Calculated properties

Q: What does a tunnelling model on r2SCAN (our DFT code, on VASP's structure, spin orbit: False) give for the In-on-Si defect in atomic layer 4 (site 1, next to 4 Si atoms) of the Si/amorphous Co$_{0.50}$Si$_{0.50}$ junction, sample 1?
A: The log10 of the contact resistivity in Ω cm² is -9.22.